Computed values

ordered Si0.5Sn0.5 (space group R3m, rhombohedral) by PBE -> unit-cell edge length a 4.270 Å, c 42.38 Å
CoPtSi2 (space group P21), (001) surface, 4.7 Å film by PBE -> surface energy γ 0.8 J/m^2
SnSi5C6 (space group P3m1, trigonal), P-for-C substitution (site 1 of 6), sublattice concentration 1/18 by PBE -> unit-cell edge length a 3.212 Å, c 15.81 Å, avg. dopant–NN distance (4 neighbors) 2.207 Å, per-atom volume change ΔV/V_0 3.125 %
ordered HgSe0.2Te0.8 (space group Cm, monoclinic), (010) surface plane, 9.1 Å thick layer by PBEsol -> ⟨d_NN⟩ 2.706 Å, film thickness (nucleus to nucleus) 7.440 Å, shortest interatomic distance 2.596 Å
ScIn2AlN4 (space group Cm), (010) surface, 3.4 Å film by PBE -> valence band maximum below the vacuum level 4.7 eV
ordered In0.5Ga0.5Bi (space group R-3m, rhombohedral), (11-20) surface plane, 4.3 Å thick layer by r2SCAN (remark: doubtful) -> DOS within ~0.2 eV of E_F 0.389 states/eV per atom
ordered SnTe0.25S0.75Se (space group P3m1, trigonal), two-dimensional (2D) nanosheet, 1 monolayer by r2SCAN -> electron affinity 5.2 eV
Na2Mg2SbAs (space group Pmma) by PBEsol -> unit-cell edge length a 6.374 Å, lattice constant b 6.350 Å, c 7.384 Å, crystallographic density D_x 3.236 g/cm3, ⟨d_NN⟩ 2.848 Å, shortest interatomic distance 2.690 Å
ordered Zr0.5Ti0.5Si (space group P21/m, monoclinic), Zn-for-Si substitution (next to 2 Si, 4 Ti and 3 Zr), 25% Zn-doped, at a (100) biaxial strain of +1% (ordered structure's axes) by r2SCAN -> DOS within ~0.4 eV of E_F 0.553 states/eV per atom
TiNb2MoN4 (space group P-3m1, trigonal), C-for-N substitution (next to 3 Mo and 3 Nb), 25% C doping by vdW-DF-cx -> DOS within ~0.4 eV of E_F 0.454 states/eV per atom
ordered Hf0.5Zr0.5S2 (space group P21/m, monoclinic), two-dimensional (2D) nanosheet, 1 monolayer by r²SCAN+rVV10 (remark: doubtful) -> CBM effective mass 0.49 m_e
TaVO5 (space group P21/m, monoclinic), (010) surface plane, 9.3 Å thick layer by MS2 (remark: doubtful: it includes the strain energy of another functional's geometry) -> surface energy γ 0.8 J/m^2
alpha-quartz SiO2 (space group P3221), N substituting for O, 1 in 18 by PBE+D3 -> M_tot per cell 1 μ_B, largest on-site spin moment 0.910 μ_B
Ta3Nb2VAsP5 (space group Cm) by PBEsol -> DOS within ~0.4 eV of E_F 0.261 states/eV per atom, formation energy referenced to the Cm phases of Ta3Nb3AsP5 and Ta3V3AsP5 1.212 meV per atom
SiGe2C (space group P-4m2, tetragonal), In-for-Si substitution, sublattice concentration 1/8 by PBE+D3 (remark: doubtful: it includes the strain energy of another functional's geometry) -> substitution energy 1.5 eV
W2Se3Te (space group Pmc21) by PET-OMat-S+D3(BJ) (machine-learned potential) -> Voigt–Reuss–Hill shear modulus 33.02 GPa, Young's modulus (Voigt–Reuss–Hill average) 81.71 GPa, polycrystalline Poisson's ratio ν (Hill average) 0.237